α-cristobalite SiO₂(101) slab with 4.9 single Si–OH groups per square nanometer of surface, reaction O-WF5* + H2S → O-WF4(SH)* + HF (co-reactant's ligand exchange; following O-H* + WF6 → O-WF5* + HF; the grafted W is bonded to one O of the surface), simulation box cross-sectional area: 1.63 nm2 by HSE06-D3(BJ)//r2SCAN+rVV10 with a ωB97M-V cluster correction (remark: not checked against measurements) -> binding energy of the reactant to the surface (negative if bound) -0.40 eV, energy of reaction ΔEr (reactants and products both separated) 0.71 eV, energy of the adsorbed products relative to the separated reactants, prior to desorption 0.29 eV, gaseous product desorption energy 0.42 eV
baddeleyite-type hafnia, Si-for-Hf substitution adjacent to an interstitial H atom, overall spin moment 0 μB when the defect charge is +1, 1 μB when it is 0 by HSE06 + one-dimensional multiphonon theory (remark: one charge is never the lowest (negative U); one vibration describes it poorly; from an extrapolated curve; other routes probably dominate; such values missed their lab check badly, and real capture can be far faster) -> direct non-radiative multiphonon capture cross-section for electrons at 300 K, defect initially in charge state +1 5.7e-18 cm², direct non-radiative multiphonon capture cross-section for electrons at 150 K, defect initially in charge state +1 8.8e-20 cm², direct non-radiative multiphonon capture cross-section for electrons at 450 K, defect initially in charge state +1 4.9e-17 cm², electron capture coefficient Cn at 300 K by direct multiphonon capture, initial charge state +1 5.3e-11 cm³/s, activation energy of the electron capture cross-section near 300 K, charge state +1 0.16 eV
adsorbate-free β-Ga₂O₃(010), surface O atom (bonded to H and 2 Ga; 0.1 Å below the adsorbate-free surface's top heavy atom) beside reacted AsH3 (split into AsH2 (on Ga) and H (on O)), 0.73 nm⁻² coverage by r2SCAN on r2SCAN+rVV10 geometries (remark: the surface is metastable, as it has a lower form; other products may be lower) -> ground-state Bader charge of O -1.27 e, Bader charge on O in the core-hole state, including the charge of the hole -0.82 e